First-principles data

## Co3Pd2, thin film exposing the (001) face, ~8 Å thick ({210} of the parent cubic lattice), outermost Pd replaced by Ni
LDA (VWN) results
electronic density of states near the Fermi level (within about 0.2 eV): 1.403 states/eV per atom
spin polarization near the Fermi level: -77.00 %
maximum local spin moment: 1.847 μB

## Ge3Si7 (P1), neutral Si interstitial, 30-atom cell
LDA results
calculated widest DOS gap near the Fermi level E_F: 0.294 eV
calculated energy gap between occupied and unoccupied states: 0.000 eV
experimental value: Si0.7Ge0.3 (alloy, amorphous): optical gap = 1.55 eV (film, hydrogenated (a-Si1-xGex:H), glow discharge)

## zircon-type HfSiO4, antimony substitutional on hafnium, 1 of 6 replaced
PBEsol results
remark: doubtful
total spin moment per cell: 0.000 μB
maximum local spin moment: 0.000 μB

## HfVSe4 (P21/c)
PBEsol results
calculated band gap: 0.00 eV

## In2NSb (R3m), (11-20) surface plane, 5.8 Å thick
PET-OMat-S (machine-learned potential) results
surface energy per unit area: 0.30 J m⁻²

## Al6N5P (P3m1), neutral N vacancy (site 2 of 5), 36-atom cell, from the pure elements
PET-OMAD-S (machine-learned potential) results
E_f: 5.27 eV

## YAl2 (Fd-3m), zirconium substitutional on yttrium, 1 of 8 replaced
r2SCAN results
electronic density of states near the Fermi level (within about 0.4 eV): 0.441 states/eV per atom

## Ga4N2PAs (P3m1), neutral nitrogen vacancy (site 2 of 2), calculated in a cell of 32 atoms
PBE results
mean outward displacement of first-shell atoms from the defect site: -0.092 Å
maximum host-atom displacement: 0.646 Å

## 2H-WSSe
PET-OMAD-S+D3(BJ) (machine-learned potential) results
formation enthalpy: -0.80 eV per atom

## MgSiP2 (R-3m)
LDA results
remark: doubtful: it includes the strain energy of another functional's geometry
formation enthalpy: -0.27 eV per atom

## CaV2O6 (C2/m), (010) surface, 5.5 Å film
PET-OMat-S (machine-learned potential) results
surface energy per unit area: 0.35 J m⁻²

## TiFe3Co2 (Cmmm), (100) surface, 8.0 Å film
PBE results
remark: doubtful
vacuum work function: 4.59 eV